formula  space group  case  method  result
post-perovskite MgGeO3  Cmcm, #63  -0.5% biaxial strain in the (100) plane  DFT (r2SCAN)  longest O–X distance (X = first-shell neighbor) 2.028 Å; ε_⊥ (normal to the (100) plane) 0.119 %
VWGe2Si2  C2/m, #12  -  PET-MAD-S 1.6 (machine-learned potential)  volume 13.7 Å3/atom